Computed values

formula & theory & remark & migration energy of the Mo–vacancy pair on Ir sites [eV] \\
\hline
Mo diffusion in fcc Ir (bulk) & RPBE & the same calculation in r2SCAN missed its lab check & 2.86 \\